DFT results

GGA-PBEsol predicts that Ti2N2O (Cmc21) has a mass density of 2.849 g/cc, a mean nearest-neighbour distance of 1.845 angstrom, a unit-cell parameter a of 10.03 angstrom, a lattice parameter b of 5.982 angstrom, a c-axis length of 5.428 angstrom and an average of the 4 shortest interatomic distances from the Ti site of 1.881 angstrom. GGA-PBEsol gives CSi₃ (P3m1) a mass density of 2.761 g/cc, a mean nearest-neighbour distance of 2.019 angstrom, a unit-cell parameter a of 3.365 angstrom, a c-axis length of 5.906 angstrom and an average of the 4 shortest interatomic distances from the C site of 1.989 angstrom. GGA-PBEsol gives Ni₃AgIn₂ (I4mm) a mass density of 9.175 g/cc, a mean nearest-neighbour distance of 2.539 angstrom, a unit-cell parameter a of 3.864 angstrom, a c-axis length of 12.45 angstrom and an average of the 9 shortest interatomic distances from the Ag site of 2.675 angstrom. r2SCAN meta-GGA predicts that ordered Hf₀.₂₅Zr₀.₅Ti₀.₂₅O₂ (P2) (P2 order with 75% unlike pairs) has a mass density of 5.502 g/cc, a mean nearest-neighbour distance of 2.009 angstrom, a unit-cell parameter a of 5.576 angstrom, a lattice parameter b of 11.17 angstrom, a c-axis length of 5.900 angstrom and an angle between the a and c axes of the conventional cell of 118.1 degrees. GGA-PBEsol predicts that cubic Ag2O (Pn-3m) (+1.6% biaxial strain in the (110) plane) has a mass density of 7.411 g/cc, a mean nearest-neighbour distance of 2.037 angstrom, a shortest bond length from Ag to its first coordination sphere of 2.036 angstrom, a largest Ag–ligand distance in the first coordination shell of 2.038 angstrom and a perpendicular strain ε_⊥ along the (110) normal of -3.319 %. As measured, unstrained Ag2O (cubic, Pn-3m) has a density of 7.143 g/cm³ (289.8 K). GGA-PBE gives cubic cesium lead fluoride (+1% biaxial strain in the (001) plane) a mass density of 5.535 g/cc, a mean nearest-neighbour distance of 2.658 angstrom, a shortest bond length from F to its first coordination sphere of 2.436 angstrom, a largest F–ligand distance in the first coordination shell of 2.472 angstrom and a perpendicular strain ε_⊥ along the (001) normal of -0.465 %. Experiment gives unstrained CsPbF3 (Pm-3m) a density of 6 g/cm³. GGA-PBEsol gives TiPdAgIn (F-43m) a mass density of 9.394 g/cc, a mean nearest-neighbour distance of 2.787 angstrom, a unit-cell parameter a of 6.436 angstrom and an average of the 8 shortest interatomic distances from the In site of 2.787 angstrom. r2SCAN meta-GGA predicts that Hf₂Ag (I4/mmm) has a mass density of 12.57 g/cc, a mean nearest-neighbour distance of 3.002 angstrom, a unit-cell parameter a of 3.204 angstrom, a c-axis length of 11.96 angstrom and an average of the 12 shortest interatomic distances from the Ag site of 3.069 angstrom.